DFT results

A surface Zn atom (bonded to 4 O; 0.8 Å below the surface's top heavy atom; one of 8 alike) of clean wurtzite ZnO(101̄0) was studied in r²SCAN on r²SCAN+rVV10 geometries, where its Bader charge on Zn in the ground state equals 1.27 e and its Q_Bader of Zn (final state, incl. core-hole charge) equals 1.87 e.
A substitutional Pt impurity at the Ga site (Pt(Ga)) in monoclinic GaInO₄Zn (P2/m, #10) (Ga and Zn ordered in rows, charge -1, atom: Zn with 5 O at 1.89 to 2.45 Å, 3.7 Å from the defect) was studied in r2SCAN, where its ground-state Bader charge of Zn equals 1.32 e and its shift in the QTAIM atomic charge of Zn from its value in the defect-free crystal equals -0.01 e.